## trigonal AlGa3N2P2 in #156, (0001) plane strained biaxially by +1.6%
PET-OMat-S (machine-learned potential) results
V/N: 16.4 Å³/atom

## tetragonal YSc2InN4 in #119
PET-MAD-S 1.6 (machine-learned potential) results
V/N: 12.6 Å³/atom

## monoclinic HfZrTi2O8 in #6, uniaxial strain ∥ [001]: -2%
PBEsol results
remark: doubtful
m_h* (harmonic average over directions): 2.574 m_e

## hexagonal Ta3AlC2 in #194, uniaxial strain ∥ [1-100]: +2%
PET-MAD-S 1.6 (machine-learned potential) results
energy difference ΔE with respect to the unstrained lattice: 3.038 meV per atom
uniaxial tensile stress (negative in compression): 3.878 GPa